Computed values

With r²SCAN, we obtain for the (101̄0) surface of hexagonal Al1 Au1 Sc1 (space group P6̄2c, No. 190) (outermost layer Sc, subsurface Sc and 2 Au) a direction-averaged surface stress (tensile positive) of 1.7 N/m.